argutite (germanium dioxide), substitutional zinc impurity at the germanium site (ZnGe), lowest formation energy configuration for each q; DD-r2SCAN (remark: not checked against measurements); acceptor level (0/1−) above Ev: 1.24 eV; shift per unit pressure of the (0/-1) defect level measured from the valence band edge, ET − EV: -19 meV/GPa; d[EC − ε(0/-1)]/dP: 71 meV/GPa
free-standing 2H-WS2 monolayer with an adsorbed Se atom; dielectric-dependent range-separated hybrid r2SCAN (remark: a charge is only barely stable; such values missed their lab check); acceptor level (0/1−) above Ev: 2.92 eV; acceptor level (0/1−) below Ec: 0.00 eV; ε(0/-1) vs. vacuum: -3.51 eV
zinc-blende ZnSe in F-43m, interstitial Si; G0W0@r2SCAN + r2SCAN relaxation energies (remark: a lower state may be missing; a charge may not be stable; the host's gap may be too narrow; not converged with the cell's size; not checked against measurements); double donor level (2+/1+) above Ev: 1.67 eV; donor level (1+/0) above Ev: 1.67 eV; acceptor level (0/1−) above Ev: 2.64 eV
4H-silicon carbide, pair made of a silicon vacancy defect and a substitutional fluorine impurity at the carbon site (VSi–FC), lowest formation energy configuration for each q; DD-r2SCAN (remark: its two charges lie on unlike sites or axes; not checked against measurements); donor level (1+/0) above Ev: 1.91 eV; shift per unit pressure of the (+1/0) defect level measured from the valence band edge, ET − EV: 4 meV/GPa; d[EC − ε(+1/0)]/dP: -1 meV/GPa